Calculated properties

Within HSE06, Fe3Co3Pt2Ni2 [P4mm] (remark: doubtful: it includes the strain energy of another functional's geometry) is found to have a ΔH_f of -0.34 eV/atom.
LaRh2Zn5 [Immm] was studied in PBEsol, where its ΔH_f equals -0.37 eV/atom.